{"formula": "bare Cu(111)", "case": "reaction Co(CO)3(NO) → Co(CO)2(NO)* + CO* at a full inhibitor layer of aniline (bound by aniline → C6H6N* + ½ H2; 5.4 per nm²), 1.48 nm² cell", "xc": "r2SCAN+rVV10", "remark": "not checked against measurements; a surface atom is drawn up, over an unknown barrier; an unconfirmed saddle", "transition-state energy relative to the separated reactants [eV]": 2.24, "ΔE‡ (from the adsorbed state) [eV]": 2.53, "TS energy on the inhibited surface relative to that on the uninhibited surface, each at its best site [eV]": 3.15}